Computed values

- zinc-blende AlP: r2SCAN isotropic shear modulus μ (Hill approximation) 52.14 GPa, Young's modulus E in the Hill approximation 131.4 GPa, elastic stiffness c11 138.4 GPa, elastic stiffness c12 67.60 GPa, elastic stiffness c44 67.63 GPa, polycrystalline Poisson's ratio ν (Hill average) 0.260
- CoCu (space group P-6m2): EAM (force field) isotropic shear modulus μ (Hill approximation) 60.97 GPa, Young's modulus E in the Hill approximation 159.9 GPa, elastic stiffness c11 236.2 GPa, elastic stiffness c12 120.5 GPa, elastic stiffness c13 71.93 GPa, elastic stiffness c33 267.9 GPa
- In2GaAsSb2 (space group P3m1): PET-MAD-S 1.6 (machine-learned potential) isotropic shear modulus μ (Hill approximation) 25.00 GPa, Young's modulus E in the Hill approximation 63.89 GPa, elastic stiffness c11 84.93 GPa, elastic stiffness c12 30.00 GPa, elastic stiffness c13 26.49 GPa, elastic stiffness c33 95.60 GPa
- Hg5S2Se2Te (space group Imm2): PET-OMat-S (machine-learned potential) isotropic shear modulus μ (Hill approximation) 13.76 GPa, Young's modulus E in the Hill approximation 37.18 GPa, polycrystalline Poisson's ratio ν (Hill average) 0.351, polycrystalline longitudinal sound velocity 2.848 km s⁻¹, shear sound speed (polycrystalline) 1.364 km s⁻¹, θ_D^el 146.4 K